At the OFR2 level, Ca<sub>2</sub>Rh<sub>2</sub>Hg (Immm) shows a volume of 21 Å³ per atom.